First-principles data

| Crystal | Case | Theory | Remark | k<sub>B</sub> T² d ln k<sub>des</sub>/dT for molecular desorption at 250 °C [eV] | log10 of the molecular desorption rate constant in s⁻¹ at 150 °C | log10 of the molecular desorption rate constant in s⁻¹ at 250 °C | log10 of the molecular desorption rate constant in s⁻¹ at 350 °C |
|---|---|---|---|---|---|---|---|
| amorphous SiO2 with 4.1 OH per nm² | Mo(CO)6 adsorbed on a full inhibitor layer of bis(dimethylamino)dimethylsilane (bound by SiMe2(NMe2)2 + H* → SiC4H12N* + C2H7N; 2.1 per nm²), less one molecule per cell,, 1.45 nm² cell | transition-state theory on ωB97M-V//r²SCAN+rVV10 | not checked against measurements; one patch of a glass that a learned potential made; the reference layer relaxed to a lower form; the slab has a lower form; with estimated vibrations | 0.54 | 10.0 | 11.2 | 12.0 |